PBE run on ScAgF4 (R-3m) finished: heat of formation = -2.9 eV/atom